Calculated properties

DFT (PBEsol) predicts that β-Zr2N2S has a hole mass (harmonic mean over directions) of 0.449 m_e. DFT (PBEsol) predicts that La2Ni2I [No. 187] (under biaxial strain of -0.75% in the (11-20) plane) has a strain normal to the (11-20) plane of 0.986 %. DFT (PBEsol) gives LiPtCu [No. 74] a bulk modulus of 123 GPa. revPBE gives Cd3B2Pb3C2 [No. 187] (under 16 GPa) a density of states within about 0.2 eV of the Fermi level of 0.317 states/eV per atom. DFT (PBEsol) predicts that Pt4GePb [No. 187] has a formation energy of -0.01 eV per atom. DFT (PBE) gives GeTe2 [No. 136] a volume of 31.5 Å³ per atom. PET-MAD-S 1.6 (machine-learned potential) predicts that NiAu2InSn [No. 156] (under 3 GPa) has a volume of 19.1 Å³ per atom. DFT-LDA predicts that an ultrathin sheet of GeSSe has a work function of 5.84 eV. DFT-LDA gives ZrSe2 [Fm-3m] (remark: doubtful: it includes the strain energy of another functional's geometry) a formation energy of -1.06 eV per atom. DFT (PBEsol) gives Sn4C3Ge [No. 115] a density of 6.516 g/cm³, a mean distance to the nearest neighbour of 2.259 Å, a lattice constant a of 3.719 Å, a lattice constant c of 10.75 Å and a mean distance from the Sn site to its first shell of neighbours of 2.219 Å. r2SCAN meta-GGA predicts that Nb4AlC3 [No. 194] ((11-20) in-plane biaxial strain of -2.25%, no out-of-plane cell relaxation) has a density of states within about 0.4 eV of the Fermi level of 0.282 states/eV per atom, an energy relative to the unstrained cell of 23.61 meV/atom and a mean in-plane stress, positive in tension of -13.45 GPa. AM05 gives AlInGa4N6 [No. 8] ([100]–[010] shear strain: +0.75%) a calculated band gap of 1.57 eV. MACE-MPA-0+D3(BJ) (machine-learned potential) predicts that Na2BiSbO4 [P1] has a formation energy of -1.66 eV per atom. HSE06@PBE predicts that cubic perovskite BaZrO3 (initial space group Amm2) has a calculated smallest direct gap of 5.295 eV. Experiment gives it a smallest direct gap of 5.3 eV (cubic perovskite, Gamma-Gamma). PET-OMat-S (machine-learned potential) gives LiCuIn2Se4 [No. 82] (under biaxial strain of -1.5% in the (001) plane) a volume of 25.7 Å³ per atom. PW91 predicts that MnAl2B6 [No. 12] has a net magnetic moment of 0.26 μB per atom. PBE+D3(BJ) predicts that Nb2W2S5Se3 [No. 156] has a volume of 18.9 Å³ per atom. r2SCAN meta-GGA predicts that Pb2ZrSnO6 [No. 25] (-0.75% strain applied along the [100] axis) has a hole mass (harmonic mean over directions) of 0.962 m_e, an energy relative to the unstrained cell of 0.653 meV/atom and a uniaxial stress, positive in tension of -1.634 GPa. HSE03 predicts that 4H-ZnS [No. 186] has a calculated band gap of 3.29 eV. As measured, it has a band gap of 3.85 eV (4H). DFT (PBE) gives La2LuTaO7 [No. 65] (remark: doubtful) a hole mass (harmonic mean over directions) of 2.148 m_e. DFT (PBEsol) predicts that Co2Ti2NiCuAl6 [No. 25] has a density of 5.187 g/cm³, a mean distance to the nearest neighbour of 2.573 Å, a lattice constant a of 3.608 Å, a lattice constant b of 3.837 Å, a lattice constant c of 11.51 Å and a mean distance from the Ti site to its 14 nearest neighbours of 2.817 Å. bond-order (force field) gives CdZnTe2 [No. 160] (under biaxial strain of -1.5% in the (0001) plane) an energy relative to the unstrained cell of 2.768 meV/atom and a mean in-plane stress, positive in tension of -1.037 GPa. rigid-ion Morse (force field) gives BaFe2ZrO6 [No. 123] (remark: without LO-TO splitting) a highest zone-center phonon frequency of 881 cm⁻¹. PBE+U gives double perovskite Ca2FeOsO6 a formation energy of -2.37 eV per atom. DFT (PBEsol) gives Al3NPAs [P3m1] (+2.4% uniaxial strain along [0001], other dimensions held) (remark: doubtful: the k-mesh, or the interpolation on it, may be too coarse) a mean distance to the nearest neighbour of 2.162 Å, a shortest distance from P to its first shell of neighbours of 2.307 Å and a longest distance from P to its first shell of neighbours of 2.392 Å. DFT-LDA predicts that NiAs-type MoN (+1.5% strain applied along the [0001] axis) (remark: doubtful) has an energy relative to the unstrained cell of 4.691 meV/atom. r2SCAN meta-GGA predicts that FePtPdNi [No. 47] has a net magnetic moment of 1.27 μB per atom. DFT (PBE) predicts that MgZnO2 [No. 115] has a lowest optical phonon at the zone centre (negative if imaginary) of 181.4 cm⁻¹ and a mean electronic relative permittivity of 3.766. PET-OMat-S (machine-learned potential) predicts that NaAgO2 [No. 12] ([010]–[100] shear strain: +4.5%) has an energy relative to the unstrained cell of 1.105 meV/atom and a shear stress of 0.587 GPa. PW91 predicts that Mg4SeTe3 [No. 156] (under biaxial strain of -1.5% in the (0001) plane) has an energy relative to the unstrained cell of 2.827 meV/atom and a mean in-plane stress, positive in tension of -0.994 GPa. DFT-LDA predicts that Al5InSb6 [No. 157] (under biaxial strain of +1% in the (0001) plane) (remark: doubtful) has a mean electronic relative permittivity of 12.39 and a long-wavelength refractive index (mean over directions) of 3.520. DFT (PBEsol) gives WMoTe4 [No. 164] ((0001) in-plane biaxial strain of +1.6%, no out-of-plane cell relaxation) a hole mass (harmonic mean over directions) of 1.234 m_e.